* NaScAg2Cl6 (#146), (0001) biaxial strain, ε = -0.75%: r²SCAN strain perpendicular to the (0001) plane 0.980 %
* Sc2AsTe (#194), (0001) biaxial strain, ε = -3%: r²SCAN strain perpendicular to the (0001) plane 2.330 %
* SnGe2C (R3m), -2% biaxial strain in the (0001) plane: r²SCAN strain perpendicular to the (0001) plane 0.669 %
* RbLi2SbBr6 (#148), (0001) biaxial strain, ε = -0.8%: HSE06 strain perpendicular to the (0001) plane 0.520 %
* Hf2TiTe6 (#164), (0001) biaxial strain, ε = -1%: r2SCAN+D3(BJ) strain perpendicular to the (0001) plane 0.506 %
* Zr2S3Te (P3m1), -0.5% biaxial strain in the (0001) plane: r2SCAN+rVV10 strain perpendicular to the (0001) plane 0.241 %
* 15R-zinc sulphide (#160), (0001) biaxial strain, ε = +0.8%: r²SCAN strain perpendicular to the (0001) plane -0.471 %
* Ba3Zr2PbO9 (#164), (0001) biaxial strain, ε = -2.25%: r²SCAN strain perpendicular to the (0001) plane 1.775 %
* LaAuO2 (#166), (0001) biaxial strain, ε = +0.5%: HSE06 strain perpendicular to the (0001) plane -0.360 %
* W2Se3Te (#156), (0001) biaxial strain, ε = +1.5%: r2SCAN+rVV10 strain perpendicular to the (0001) plane -0.663 %
* GaBAs2 (#156), (0001) biaxial strain, ε = -1.2%: r²SCAN strain perpendicular to the (0001) plane 0.300 %
* ScAl3N4 (#156), (0001) biaxial strain, ε = -2%: r²SCAN strain perpendicular to the (0001) plane 1.376 %
* zirconium(IV) sulfide (#166), (0001) biaxial strain, ε = -1.5%: r2SCAN+D3(BJ) strain perpendicular to the (0001) plane 0.855 %
* Sb2S2Te (#166), (0001) biaxial strain, ε = -0.75%: r2SCAN+D3(BJ) strain perpendicular to the (0001) plane 0.788 %
* Pt6SnPb5 (#155), (0001) biaxial strain, ε = -1.5%: r²SCAN strain perpendicular to the (0001) plane 1.002 %
* Sc2CF2 (R-3m), +1.5% biaxial strain in the (0001) plane: HSE06+D3 strain perpendicular to the (0001) plane -0.727 %
* ZrN (P-62m), +1.2% biaxial strain in the (0001) plane: r²SCAN strain perpendicular to the (0001) plane -0.582 %
* BaMgPH (#186), (0001) biaxial strain, ε = -3%: r²SCAN strain perpendicular to the (0001) plane 2.119 %
* InGaNAs (R3m), -3% biaxial strain in the (0001) plane: r²SCAN strain perpendicular to the (0001) plane 1.648 %
* ferroelectric lithium tantalate (#161), (0001) biaxial strain, ε = +1.5%: r²SCAN strain perpendicular to the (0001) plane -0.917 %
* HfSnS4 (#156), (0001) biaxial strain, ε = +0.75%: r2SCAN+D3(BJ) strain perpendicular to the (0001) plane -0.410 %
* In4NAs3 (#160), (0001) biaxial strain, ε = -0.8%: r²SCAN strain perpendicular to the (0001) plane 0.507 %
* potassium phosphide (#194), (0001) biaxial strain, ε = +1.2%: r²SCAN strain perpendicular to the (0001) plane -0.334 %
* O3-type sodium cobalt oxide, (0001) biaxial strain, ε = +2%: PBEsol (remark: doubtful) strain perpendicular to the (0001) plane -1.252 %